Calculated properties

## Ru2Si (space group Pnma), interstitial C next to a vacancy of Ru, vacancy on the 4c Ru site whose nearest neighbor is Si at 2.44 Å, in a hole beside the vacant site
r2SCAN results
remark: not checked against measurements; only metastable, as the same atoms are lower as a pair
defect formation energy relative to the lowest-energy C site at the Ru-rich limit where a native defect becomes spontaneous: 1.33 eV
defect formation energy relative to the lowest-energy C site at the Si-rich limit where a native defect becomes spontaneous: 0.64 eV
formation energy relative to the most stable C site, at the midpoint of the chemical potential range: 0.99 eV